Computed values

B1 S3 Sc4 [Cmmm] by r²SCAN -> absorption cross section per particle volume (C_abs/V) for a small sphere immersed in water, 400 to 700 nm 21 μm²/μm³, absorption cross section per particle volume (C_abs/V) for a small sphere immersed in water, 700 to 1350 nm 9.3 μm²/μm³
Ga1 In1 Pd1 [Pnma] by r²SCAN -> CIE 1976 lightness 84, colour parameter a* 2, CIE 1976 b* coordinate 0.00, chroma (C*_ab) 2
Ce1 K2 Se4 Tl1 [P2/m] by HSE -> largest absolute integrated magnetization in any Ce atomic sphere 0.95 μ_B
Dy1 Na1 Ni1 O6 W1 [P21] by r2SCAN+U -> m*_DOS (electrons) 11 m0, N_C (300 K) 9.7e+20 per cm³, energy offset of the next same-spin conduction band 0.00 eV, hole effective mass 5.9 m0, density-of-states mass m_d* for holes 6.1 m0, valence band effective density of states N_v at room temperature 3.8e+20 per cm³
Mg1 O8 Pb2 Pu1 [Cmmm] by r²SCAN -> enthalpy of formation -1.8 eV/atom
K3 O9 Sc1 U2 [P-3m1] by r²SCAN -> enthalpy of formation -3.1 eV/atom
Ag3 Na2 Rb1 Sb2 [R-3m] by r2SCAN+rVV10 -> elastic constant C11 54.2 GPa, elastic constant C12 19.8 GPa, elastic constant C13 18.6 GPa, elastic constant C33 35.5 GPa, elastic constant C44 22.6 GPa, elastic constant C14 -4.5 GPa
Ge1 Na2 Rb2 S4 [C2/c] by r2SCAN+rVV10 -> 4p orbital population per Rb atom (occupied states) 6.0, occupied Rb 4p band centre relative to the VBM -10.17 eV, 4s orbital population per Ge atom (occupied states) 1.2, occupied Ge 4s band centre relative to the VBM -9.44 eV, 4p orbital population per Ge atom (occupied states) 2.2, 3p orbital population per S atom (occupied states) 5.0
SrCo2Fe(PO4)3 [Imma] by r2SCAN+U -> m_e*[100] 20 m0, electron effective mass along the c axis 35 m0
C14H18F2N6O6 [P-1] by r2SCAN+rVV10 -> elastic constant C45 -10.2 GPa, elastic constant C46 -5.2 GPa, elastic constant C56 5.2 GPa
Al1 La3 Ru3 [Cmcm] by r²SCAN -> average La Bader charge 1.21 e, average Ru Bader charge -1.62 e, average Al Bader charge 1.22 e
Al1 C3 La3 [Pmma] by r2SCAN+rVV10 -> absorption cross section per particle volume (C_abs/V) for a small sphere immersed in water, 400 to 700 nm 23 μm²/μm³, absorption cross section per particle volume (C_abs/V) for a small sphere immersed in water, 700 to 1350 nm 7.5 μm²/μm³
Au8AlGe2 [Immm] by r²SCAN -> EFG V_zz (Al) -0.86 ×10²¹ V/m², asymmetry parameter η of the Al EFG tensor 0.85, Al quadrupolar coupling constant C_Q (absolute value) 3.04 MHz, highest Al NQR frequency 0.824 MHz, EFG V_zz (Ge) -5.19 ×10²¹ V/m², asymmetry parameter η of the Ge EFG tensor 0.89
C3 Fe17 Gd2 [R-3m] by r²SCAN -> enthalpy of formation 0.0 eV/atom
La1 O6 Te1 Ti1 [P312] by r²SCAN -> EFG V_zz (La) -5.66 ×10²¹ V/m², asymmetry parameter η of the La EFG tensor 0.00, La quadrupolar coupling constant C_Q (absolute value) 28.2 MHz, highest La NQR frequency 6.04 MHz, EFG V_zz (Ti) 1.00 ×10²¹ V/m², asymmetry parameter η of the Ti EFG tensor 0.00
Ga1 Hf2 N1 [P63/mmc] by r²SCAN -> electronic DOS at the Fermi energy 0.29 per eV per atom